r²SCAN run on TaAlB (Cmcm) finished: shear elastic modulus = 140 GPa, Young's modulus of elasticity = 344 GPa, Poisson's ratio (μ) = 0.22, D_calc = 9.73 g/cc, bulk modulus = 206 GPa, universal anisotropy index A^U = 0.84
r²SCAN run on LaRuAl4Ge2 (P4/mmm) finished: shear elastic modulus = 54.8 GPa, Young's modulus of elasticity = 139 GPa, Poisson's ratio (μ) = 0.26, D_calc = 5.44 g/cc, bulk modulus = 97.9 GPa, universal anisotropy index A^U = 0.02
r²SCAN run on zinc hydroxyfluoride (Pnma) finished: shear elastic modulus = 33.4 GPa, Young's modulus of elasticity = 87.9 GPa, Poisson's ratio (μ) = 0.32, D_calc = 4.51 g/cc, bulk modulus = 76.0 GPa, universal anisotropy index A^U = 0.55
r²SCAN run on HfZr2C3 (C2/m) finished: shear elastic modulus = 179 GPa, Young's modulus of elasticity = 428 GPa, Poisson's ratio (μ) = 0.20, D_calc = 8.53 g/cc, bulk modulus = 235 GPa, universal anisotropy index A^U = 0.01